Simulation summary

The reaction Nb-O + HF → Nb-F + H-O of one molecule with one Nb-O bond in Nb$_2$O$_5$ with an amorphous structure (at one 1.9 Å bond picked as typical, with the attacked Nb bonded to 6 O, and the leaving O to 3 Nb at angles of 106° and 131° to the bond, with the molecule beside it, before it reacts) was studied in r2SCAN+rVV10 (remark: a learned potential made the glass; other bonds change too), where its Nb···O separation of the attacked centre and the leaving atom equals 1.94 Å, its Nb–F distance (attacked atom to the molecule's F) equals 3.48 Å, its separation between the incoming molecule's F and the transferred H equals 0.97 Å and its distance between the leaving-group oxygen and the transferring hydrogen equals 1.65 Å.

Within r2SCAN+rVV10, monoclinic (P21/c) Hf0.25Zr0.75O2 with Si on 6.25% of the cation sites (stress-free, one quasi-random Zr23Hf7Si2O64 cell) is found to have a mean Born dynamical charge of Si of 3.88 e, a mean Born dynamical charge of Zr of 5.24 e, a mean Born dynamical charge of Hf of 5.23 e and a mean Born dynamical charge of O of -2.58 e.

$\mathrm{H_{i}}$–$\mathrm{V_{Hf}}$ in monoclinic hafnium oxide [P2$_1$/c, monoclinic] (net spin 1 μB at charge 0 and 0 μB at charge -1) was studied in DD-r2SCAN (remark: the host also self-traps holes; such barriers missed their lab check, and real ones can be far lower), where its Marcus hole-capture barrier, q = -1 equals 0.06 eV.

Within HISS, a-Sn-Zn-O (Sn:Zn = 1:1) containing an H_i defect (18 sampled sites that can trap electrons, Fermi level at the conduction band minimum) (remark: a learned potential made the glass; not checked against measurements) is found to have a site fraction with stable q = +1 of 89 % and a site fraction with stable q = -1 of 11 %.

Within r2SCAN+rVV10, a structurally rearranged, initially clean (001) face of monoclinic ZrO$_2$ that has adsorbed 0.9 HCl molecules per square nanometer (1.07 nm² cell) is found to have an E$_{VBM}$ − E$_{vac}$ for the upper half of the slab of -7.78 eV and a CBM of the slab's upper half vs. vacuum of -3.23 eV.

$\mathrm{V_{O}}$–$\mathrm{F_{O}}$ in corundum (alumina) (net spin 0 μB at charge +3 and 1 μB at charge +2, in a metastable form at charge +2) was studied in hybrid DFT (HSE06) (remark: the pair isn't bound at some charges; such barriers missed their lab check, and real ones can be far lower), where its nonradiative electron capture barrier in the Marcus approximation, charge state +3 before capture equals 1.05 eV, its classical thermal barrier for hole capture from the 1D configuration-coordinate model, starting charge state +2 equals 0.61 eV and its Marcus hole-capture barrier, q = +2 equals 0.58 eV.

Within DFT (r2SCAN), a C dangling bond (backed by three Si) with added NH2 near the interface of Al2O3 on 4H-SiC(0001) (1.1 Å into the 4H-SiC from interface 2, the C face, (000-1), of 4H-SiC against Al2O3) (remark: one site in one model; shallow levels aren't counted; a lower structure may be missing; the passivant also bonds to other atoms; its depth differs with its charge) is found to have a lowest-energy charge state throughout the 4H-SiC gap of 0.00 e.

Within r2SCAN+rVV10, the reaction SiMe3(NMe2) → SiMe3* + NMe2* (dissociative adsorption) on Ti(0001) clean surface (1.19 nm² cell) (remark: not checked against measurements; r2SCAN+rVV10's magnetism here may be an artefact) is found to have a reaction energy relative to the separated reactants of -1.83 eV and a best-site reaction energy, separated reactants to product (best of the sites found) of -1.92 eV.

Within RPBE//r2SCAN+rVV10, the etch step (*O)3Si(OH) + HF(g) + HF(g) → (*O)2SiF(OH) + *OH + HF(g) (HF breaking the Si-O back bond, with a second HF as the proton's relay) on amorphous SiO$_2$ surface with 4.1 OH nm⁻² (at a site where one Si atom starts bonded to O at 1.59, O at 1.61, O at 1.64, O at 1.65 Å, 1.45 nm² cell) (remark: not checked against measurements; one patch of a glass that a learned potential made; one site of one small amorphous model; the surface is metastable, as it has a lower form) is found to have a coadsorption energy of the two molecules before reaction (negative = bound) of -0.82 eV.

$\mathrm{Ti_{Al}}$ in normal spinel magnesium aluminate was studied in hybrid DFT (HSE06) (remark: less sure for a partly filled d or f shell; the host's gap may be too narrow; this method missed its lab check), where its (0/1+) level relative to the valence band maximum equals 3.97 eV, its (0/1+) level's depth below the conduction band minimum equals 3.21 eV, its (1-/0) level relative to the valence band maximum equals 6.19 eV and its (1-/0) level's depth below the conduction band minimum equals 0.99 eV.

the reaction of the H$_2$PO$_4$⁻ anion with Hf(OH)$_3$–OHf(OH)$_3$ (model compound for HfO$_2$) that cleaves the Hf–O linkage in water (3 further explicit waters, etchant at 1 mol/L, a path on which the metal first binds the new group) was studied in r2SCAN-D4/SMD//B3LYP-D4 (remark: this method missed its lab check; includes the metal's uptake of water; the metal may hold too few waters; forms with a further bridge, which can be much lower, were left out), where its ΔG of the reactant complex vs. separated reactants (25 °C) equals -93.1 kJ mol⁻¹, its free energy of the Hf–O bond-forming transition state TS1 relative to the isolated reactants at 25 °C equals -86.2 kJ mol⁻¹, its Gibbs free energy of the intermediate (bond intact, new non-water ligand on the metal) relative to the separated reactants at 25 °C equals -137.7 kJ mol⁻¹, its relative Gibbs energy of TS2 (Hf-O cleavage and H transfer, 25 °C, separated reactants = 0) equals -98.6 kJ mol⁻¹ and its ΔG of the product complex vs. separated reactants (25 °C) equals -107.5 kJ mol⁻¹.

Within LAK on r2SCAN geometries, an In atom (neighbours O at 2.08, 2.08, 2.09, 2.21 and 2.25 Å; nearest metal In at 3.18 Å; 4.88 Å from the defect) at an O vacancy with one H 2.2 Å away (charge 0; as H on metal; the missing O was bonded to 2 In and 1 Ga; the metals nearest to the vacant site are Ga at 1.7 Å, In at 2.0 Å, In at 2.4 Å, Ga at 3.4 Å and Zn at 3.5 Å) in amorphous indium gallium zinc oxide with an atomic ratio of In:Ga:Zn = 3:1:2 (remark: a learned potential made the glass; this form is never the stable one in HSE06) is found to have a l = 0 component of the spin population in the atom's PAW augmentation sphere of 0.004 electrons, a n$_p$↑ − n$_p$↓ within the atomic PAW sphere of 0.004 electrons and a local d spin magnetization in the PAW sphere of 0.001 electrons.

Within PBEsol on HSE06 geometries, a Si dangling bond (backed by three Si) (charge 0; spin moment 1 μB; 0.6 Å into the Si from the Si/SiO2 interface at the channel's upper face; nearest its centre are Si at 0.0 Å, Si at 2.3 Å and Si at 2.4 Å) in a stack of Hf0.5Zr0.5O2/SiO2 on Si(001) (remark: atoms' shifts narrowly missed their lab check; one small model of the interface) is found to have an initial-state Si 2p binding energy shift due to the defect, for a single atom 0.0 Å from the defect centre of 0.19 eV, an initial-state Si 2p binding energy shift due to the defect, for a single atom 2.3 Å from the defect centre of 0.04 eV, a defect-induced initial-state Si 2p binding-energy shift averaged over 2 atoms 2.4 Å from the defect center of 0.04 eV, an initial-state Si 2p binding energy shift due to the defect, for a single atom 3.4 Å from the defect centre of 0.05 eV, an initial-state O 1s binding energy shift due to the defect, for a single atom 3.5 Å from the defect centre of 0.00 eV and an initial-state Si 2p binding energy shift due to the defect, for a single atom 3.5 Å from the defect centre of 0.03 eV.

$\mathrm{V_{O}}$–$\mathrm{F_{O}}$ in alpha-beryllium oxide (in its lowest form at each charge) was studied in DD-r2SCAN (remark: not checked against measurements), where its lowest diagonal component of the elastic dipole tensor in its principal axes, for charge state -1 and a Fermi level at the valence band edge (positive if it swells the crystal) equals 0.8 eV, its intermediate principal value of the force dipole tensor (elastic dipole, positive for dilation of the crystal) in the -1 charge state, E$_F$ at the valence band top equals 1.0 eV and its most positive principal value of the elastic dipole tensor for charge state -1, Fermi level pinned at the VBM (positive for an expansive defect) equals 18.1 eV.

Cleavage through a sheet of Mn on Cu sites in the (111) plane of Cu [Fm-3m] (18.09 Mn per nm² or 1 per primitive cell of the plane, neutral cell, cut between atomic planes 2.06 Å apart) was studied in RPBE on rescaled r2SCAN geometries (remark: the same calculation in r2SCAN missed its lab check), where its change in relaxed work of separation per Mn atom (bulk-to-surface segregation energy, negative if embrittling) equals 0.22 eV and its relative shift of the relaxed separation work from the pure-crystal value equals 26.9 %.

$\mathrm{Fe_{i}}$–$\mathrm{Au_{Si}}$ in silicon (Si) (charge 0, spin 3/2, about Cs symmetry) was studied in PBEsol on HSE06 geometries (remark: another electronic state than HSE06's; not a gapped ground state in this method), where its total spin-up minus spin-down population of the Au atoms equals 0.05 electrons, its total spin-up minus spin-down population of the Fe atoms equals 2.05 electrons and its total spin-up minus spin-down population of the Si atoms equals 0.90 electrons.

Within PBEsol (partly with r2SCAN force constants) + T-matrix and Boltzmann transport, Mn on C's site in 4H-SiC [P63mc] (4H polytype, quasi-cubic (k) C site, charge +1, 2 unpaired electrons, Mn relaxed off the site, like an interstitial beside a vacancy, no free-carrier scattering, 1e20 defects/cm³) (remark: the same calculation in r2SCAN missed its lab check on dopants that give free carriers; the defect's scattering is probably a little low; leaves out scattering by the defect's spin or reorientation; from a small supercell, whose images affect the defect strongly) is found to have an average defect scattering rate of 2 THz phonons from the force-constant difference alone of 0.51 ns⁻¹, an average defect scattering rate of 3 THz phonons from the force-constant difference alone of 3.1 ns⁻¹, an average defect scattering rate of 4 THz phonons from the force-constant difference alone of 14 ns⁻¹, an average defect scattering rate of 6 THz phonons from the force-constant difference alone of 200 ns⁻¹, an average defect scattering rate of 8 THz phonons from the force-constant difference alone of 170 ns⁻¹ and an average defect scattering rate of 12 THz phonons from the force-constant difference alone of 150 ns⁻¹.

an individual copper atom adsorbed on the (111) surface of gold under an equibiaxial compressive strain of 1.5% was studied in r2SCAN+rVV10, where its minimum adatom–Au distance in the ground-state adsorption geometry equals 2.50 Å, its vertical distance above the outermost atom of the clean surface, at the minimum-energy site equals 1.83 Å, its atoms-in-molecules (AIM) charge at the lowest-energy site equals 0.32 e, its abs(m$_s$) of the adatom from Hirshfeld partitioning, lowest-energy adsorption site equals 0.00 μB and its energy cost of moving from the fcc to the hcp hollow equals 0.020 eV.

Fe on Si's site in Si2N2O [Cmc21] (net spin 3 μB at charge +1 and 4 μB at charge 0) was studied in HISS (remark: the spin is unsure; such values missed their lab check), where its full width at half maximum of the emission band at 0 K for electron capture at charge +1 equals 0.67 eV.

Within binary-encounter-Bethe (BEB) theory on G0W0 levels//ωB97X-D3(BJ), gaseous AlFI2 (name: fluorodiiodoaluminium) (remark: this method missed its lab check) is found to have a maximum of the total ionization cross section σ$_{ion}$(E) for electron collisions of 13.9 Å².

Within DFT (PBEsol), randomly placed Mo atoms on Si sites in MoSi2 [I4/mmm] (3.2 per 100 lattice sites, or 5% of the Si sites, begun with parallel moments) (remark: relaxed without spin) is found to have a g(E$_F$), electronic density of states per atom at the Fermi level of 0.24 states/(eV atom).

Within PBEsol on HSE06 geometries, $\mathrm{Ti_{Hf}}$ in tetragonal hafnium silicate (HfSiO$_4$) [I4$_1$/amd, tetragonal] (charge -2, spin 1, about Cs symmetry, nucleus: O with 1 Si at 1.59 Å, 1 Hf at 2.00 Å and 1 Ti at 2.71 Å, 2.71 Å from the atom with the most spin) is found to have an isotropic ¹⁷O HFCC of -17.4 MHz, an A$_{dip}$(¹⁷O) (A∥ = A$_{iso}$ + 2A_dip) of -1.23 MHz, a ¹⁷O C$_Q$ of -3.26 MHz and a ∫(ρ↑ − ρ↓) dV over the atom's Voronoi cell of 0.030 electrons.

C on As's site in Al4Sb3As [P-43m] (an ordered alloy, with the pure elements as reservoirs) was studied in hybrid DFT (HSE06) (remark: not checked against measurements), where its defect formation energy at mid-gap equals 2.43 eV, its preferred defect charge q with the electron chemical potential at mid-gap equals -1 e, its formation energy in the 0 charge state with the Fermi level at the valence band maximum equals 3.00 eV and its formation energy in the -1 charge state with the Fermi level at the valence band maximum equals 3.14 eV.

An In atom (bonded to 6 O; 3.44 Å from the defect) at an O vacancy (charge +2; the missing O was bonded to 2 In and 2 Zn; nearest metals In at 2.2 Å, Zn at 2.5 Å, Zn at 2.5 Å, Zn at 2.9 Å and Zn at 3.2 Å) in amorphous indium gallium zinc oxide with an atomic ratio of In:Ga:Zn = 5:1:6 was studied in LAK on r2SCAN geometries (remark: such values missed their lab check, which had only other elements; a learned potential made the glass; includes a lasting rearrangement of the glass), where its C_Q(¹¹⁵In) equals 148 MHz.